First-principles data

- CoCl2, two-dimensional (2D) nanosheet: PBEsol largest local spin magnetic moment μ_spin 2.431 μ_B